Relaxed structures from a DFT study of Sn on Ga's site next to a vacancy of Ga in InGaZnO4 (P2/m)

They can include metastable forms and reference structures, such as a clean host or a free molecule. Learned potentials proposed many of the starting structures, and made any amorphous part.

A periodic cell (Ga22In24O96SnZn24, charge -1, net moment 1 μB), relaxed in HSE06:
167
Lattice="-6.6269 -7.6318 8.5523 -6.6422 7.5823 -8.6074 -3.3892 -9.5682 -8.6349" pbc="T T T"
O -9.933 -2.077 -14.861
O -13.294 -5.771 -12.88
O -6.715 -5.782 -12.805
O -8.323 -2.942 -12.785
O -9.997 -5.775 -12.69
O -11.652 -2.925 -12.693
O -8.314 2.856 -12.7
In -8.34 0.913 -11.796
In -11.683 -4.846 -11.706
In -8.353 -4.835 -11.67
In -10.015 -1.995 -11.668
In -6.685 -1.965 -11.643
O -11.709 -6.765 -10.697
O -6.706 -3.887 -10.665
O -8.379 -0.995 -10.714
O -8.362 -6.732 -10.569
O -10.007 -3.887 -10.566
Zn -11.64 -6.709 -8.732
Zn -5.053 -6.66 -8.739
Zn -6.686 -3.852 -8.675
Zn -8.346 -0.992 -8.73
Ga -6.701 -9.567 -8.618
Ga -8.37 -6.729 -8.629
Ga -10.016 -3.881 -8.618
Ga -11.662 -1.034 -8.619
Ga -5.055 -0.993 -8.589
Ga -6.693 1.85 -8.637
O -13.211 -7.883 -8.366
O -6.775 -7.688 -8.401
O -8.405 -4.853 -8.43
O -10.04 -2 -8.437
O -6.718 3.721 -8.412
O -9.957 -7.657 -8.322
O -11.616 -4.793 -8.322
O -4.977 -4.742 -8.268
O -6.657 -1.909 -8.31
O -8.281 0.931 -8.301
O -3.614 -7.788 -8.188
O -13.364 -9.617 -6.503
O -6.732 -9.596 -6.451
O -10.029 -3.891 -6.467
O -11.668 -1.042 -6.481
O -8.331 4.674 -6.467
O -9.947 -9.555 -6.373
O -11.597 -6.7 -6.371
O -8.416 -6.73 -6.441
O -5.087 -0.989 -6.425
O -6.705 1.842 -6.43
O -13.187 -3.823 -6.285
O -6.67 -3.778 -6.33
O -8.276 -0.948 -6.324
O -9.909 1.889 -6.349
O -4.909 4.733 -6.308
Ga -14.932 -10.604 -6.17
Ga -8.331 -10.531 -6.162
Ga -9.993 -7.674 -6.155
Sn -3.369 -7.64 -6.236
O -5.084 -6.58 -6.235
Ga -11.627 -4.812 -6.153
O -3.492 -3.824 -6.228
Zn -11.655 -10.556 -6.108
Zn -5.054 -10.568 -6.072
Zn -13.286 -7.687 -6.074
Zn -6.737 -7.661 -6.054
O -14.954 -6.748 -6.129
Ga -5.064 -4.716 -6.073
Zn -9.976 -1.957 -6.074
Ga -6.674 -1.908 -6.114
Ga -8.304 0.928 -6.14
Zn -8.345 -4.805 -6.04
Zn -3.366 -1.907 -6.041
Zn -5.008 0.932 -6.028
Zn -6.641 3.768 -6.041
O -10.023 -13.36 -4.154
O -8.351 -10.548 -4.227
O -9.999 -7.687 -4.215
O -3.449 -7.693 -4.174
O -11.615 -4.847 -4.208
O -13.292 -1.951 -4.229
O -6.663 -1.933 -4.172
O -8.31 0.92 -4.191
O -11.654 -10.522 -4.131
O -13.245 -7.704 -4.095
O -6.68 -7.665 -4.062
O -8.305 -4.805 -4.059
O -5.08 -4.79 -4.124
O -9.939 -1.961 -4.09
O -11.595 0.854 -4.139
O -3.329 -1.863 -4.041
O -4.97 0.947 -4.045
In -13.303 -3.87 -3.154
In -8.348 -12.474 -3.076
In -11.666 -12.444 -3.145
In -10 -9.593 -3.116
In -6.692 -9.584 -3.083
In -11.644 -6.733 -3.076
In -8.34 -6.728 -3.067
In -9.981 -3.871 -3.081
In -3.349 -3.822 -3.124
In -11.629 -1.017 -3.127
In -8.311 -0.988 -3.087
In -1.668 -0.955 -3.055
In -9.982 1.877 -3.12
In -6.646 1.877 -3.057
In -3.309 1.888 -3.054
In -5.047 -6.7 -3.035
In -6.675 -3.84 -3.026
In -4.991 -0.967 -3.034
O -8.318 -14.354 -2.157
O -11.697 -14.35 -2.144
O -6.698 -11.488 -2.107
O -8.371 -8.653 -2.081
O -10.003 -5.789 -2.075
O -3.357 -5.757 -2.112
O -11.659 -2.931 -2.111
O -5.01 -2.886 -2.054
O -6.677 -0.039 -2.056
O -10.02 -11.478 -2.013
O -11.647 -8.642 -1.979
O -13.313 -5.777 -2.017
O -1.677 -2.866 -1.951
O -9.961 -0.062 -1.973
O -5.024 -8.617 -1.95
O -6.691 -5.764 -1.928
O -8.324 -2.898 -1.949
O -3.314 0.008 -1.921
Ga -10.009 -11.461 -0.085
Zn -6.714 -11.489 -0.124
Zn -8.341 -8.656 -0.089
Zn -9.977 -5.788 -0.092
Zn -3.334 -5.738 -0.132
Zn -11.632 -2.944 -0.13
Zn -4.976 -2.874 -0.073
Ga -9.958 -0.162 -0.073
Zn -6.632 -0.025 -0.073
Ga -6.676 -5.776 0.008
Ga -8.312 -2.938 -0.009
Ga -1.686 -2.884 -0.02
O -11.714 -6.744 0.144
O -10.091 -9.579 0.192
O -5.045 -6.728 0.17
O -6.698 -3.886 0.182
O -8.333 -1.065 0.192
O -1.729 -1.015 0.215
O -6.611 -9.523 0.295
O -8.277 -6.704 0.293
O -9.92 -3.846 0.278
O -3.277 -3.815 0.295
O -11.565 -1.013 0.29
O -4.916 -0.929 0.311
O -8.417 -12.146 0.352
O -6.69 -5.775 2.119
O -8.346 -2.927 2.136
O -9.903 -5.738 2.244
O -4.907 -2.839 2.23
Zn -8.337 -12.365 2.349
O -8.253 -8.578 2.253
Ga -6.631 -9.546 2.427
Ga -9.931 -3.863 2.448
Ga -3.293 -3.815 2.448
Ga -8.283 -6.704 2.455
Zn -4.976 -6.691 2.51
Zn -6.623 -3.836 2.525
O -8.281 -6.679 4.388
In -6.58 -5.71 5.541
O -6.645 -7.66 6.491
Zn -6.622 -7.661 8.444
